* D03 Ta3W (space group Fm-3m): r²SCAN ε″ (interband, 3 eV) 16, ε″ (interband, 5 eV) 15
* monoclinic Sc4AsP2S (space group P2/m): r²SCAN ε″ (interband, 0.5 eV) 2.9, ε″ (interband, 0.75 eV) 1.0, ε″ (interband, 1 eV) 2.3, ε″ (interband, 1.25 eV) 4.7, ε″ (interband, 1.5 eV) 7.1, ε″ (interband, 2 eV) 8.1
* monoclinic Pd6AuZn (space group C2/m): r²SCAN ε″ (interband, 3 eV) 11, ε″ (interband, 5 eV) 5.3
* hexagonal BaYPd8B2 (space group P6/mmm): r²SCAN ε″ (interband, 3 eV) 11, ε″ (interband, 5 eV) 5.3
* cubic TiW2Cr (space group F-43m): r²SCAN ε″ (interband, 0.5 eV) 65, ε″ (interband, 0.75 eV) 45, ε″ (interband, 1 eV) 42, ε″ (interband, 1.25 eV) 32, ε″ (interband, 1.5 eV) 27, ε″ (interband, 2 eV) 26
* tetragonal La2Pd3GaSn4 (space group P-4m2): r²SCAN ε″ (interband, 0.5 eV) 52, ε″ (interband, 0.75 eV) 25, ε″ (interband, 1 eV) 22, ε″ (interband, 1.25 eV) 20, ε″ (interband, 1.5 eV) 20, ε″ (interband, 2 eV) 18
* Cs2Hg2SnI4 (space group I4/mmm): r2SCAN+rVV10 ε″ (interband, 0.5 eV) 0.01, ε″ (interband, 0.75 eV) 19, ε″ (interband, 1 eV) 10, ε″ (interband, 1.25 eV) 2.9, ε″ (interband, 1.5 eV) 1.2, ε″ (interband, 2 eV) 3.4
* orthorhombic La5CoSb2 (space group Pbam): r2SCAN+rVV10 ε″ (interband, 3 eV) 11, ε″ (interband, 5 eV) 8.1
* Ta2Cr3Ge (space group P63/mmc): r²SCAN ε″ (interband, 3 eV) 20, ε″ (interband, 5 eV) 12
* Ba2MgAu3 (space group Fmmm): r²SCAN ε″ (interband, 0.5 eV) 24, ε″ (interband, 0.75 eV) 19, ε″ (interband, 1 eV) 22, ε″ (interband, 1.25 eV) 18, ε″ (interband, 1.5 eV) 15, ε″ (interband, 2 eV) 11
* tetragonal Ti4Fe3Cu (space group P4/mmm): r²SCAN ε″ (interband, 3 eV) 20, ε″ (interband, 5 eV) 11
* tetragonal Y2HfRh5Ga2 (space group P4/mbm): r²SCAN ε″ (interband, 3 eV) 10, ε″ (interband, 5 eV) 11
* K2Ag2TeSe4 (space group C2/m): r2SCAN+rVV10 ε″ (interband, 0.5 eV) 0.34, ε″ (interband, 0.75 eV) 0.47, ε″ (interband, 1 eV) 0.78, ε″ (interband, 1.25 eV) 2.2, ε″ (interband, 1.5 eV) 3.0, ε″ (interband, 2 eV) 11
* tetragonal MnCo8 (space group I4/mmm): r²SCAN ε″ (interband, 3 eV) 17, ε″ (interband, 5 eV) 5.0
* Y2RhIrSi4 (space group Amm2): r²SCAN ε″ (interband, 3 eV) 10, ε″ (interband, 5 eV) 7.7
* cubic YScRhCu (space group F-43m): r²SCAN ε″ (interband, 0.5 eV) 86, ε″ (interband, 0.75 eV) 29, ε″ (interband, 1 eV) 16, ε″ (interband, 1.25 eV) 12, ε″ (interband, 1.5 eV) 9.0, ε″ (interband, 2 eV) 9.5
* orthorhombic Y6Pd2Ga (space group Immm): r²SCAN ε″ (interband, 3 eV) 8.9, ε″ (interband, 5 eV) 6.6
* Sr3Rh7Ga2 (space group R-3m): r²SCAN ε″ (interband, 0.5 eV) 74, ε″ (interband, 0.75 eV) 58, ε″ (interband, 1 eV) 66, ε″ (interband, 1.25 eV) 49, ε″ (interband, 1.5 eV) 34, ε″ (interband, 2 eV) 21
* Ca2AuAl (space group Amm2): r²SCAN ε″ (interband, 0.5 eV) 46, ε″ (interband, 0.75 eV) 41, ε″ (interband, 1 eV) 25, ε″ (interband, 1.25 eV) 15, ε″ (interband, 1.5 eV) 12, ε″ (interband, 2 eV) 9.1
* LaCo4Cu (space group P-6m2): r²SCAN ε″ (interband, 0.5 eV) 71, ε″ (interband, 0.75 eV) 59, ε″ (interband, 1 eV) 43, ε″ (interband, 1.25 eV) 30, ε″ (interband, 1.5 eV) 27, ε″ (interband, 2 eV) 21
* cubic BaB6 (space group Pm-3m): r²SCAN ε″ (interband, 0.5 eV) 0.00, ε″ (interband, 0.75 eV) 0.01, ε″ (interband, 1 eV) 0.03, ε″ (interband, 1.25 eV) 0.05, ε″ (interband, 1.5 eV) 0.10, ε″ (interband, 2 eV) 3.2
* AuSn6Se3S2 (space group C2/m): r2SCAN+rVV10 ε″ (interband, 3 eV) 17, ε″ (interband, 5 eV) 5.3
* AgAu2Cd4 (space group R-3m): r²SCAN ε″ (interband, 3 eV) 11, ε″ (interband, 5 eV) 2.8
* trigonal Sc2Pd3Cu (space group P-3m1): r²SCAN ε″ (interband, 0.5 eV) 104, ε″ (interband, 0.75 eV) 31, ε″ (interband, 1 eV) 15, ε″ (interband, 1.25 eV) 12, ε″ (interband, 1.5 eV) 9.7, ε″ (interband, 2 eV) 9.4